crystal  space group  case  functional  surface energy of the most stable (100) termination [J m-2]  electron work function ϕ of the (100) facet in its energetically favoured termination [eV]
NiGaSn  F-43m  face: (1 0 0)  DFT-r2SCAN  0.64  4.47
Mn3Co4Ga  #139  face: (1 0 0)  DFT-r2SCAN  1.41  4.52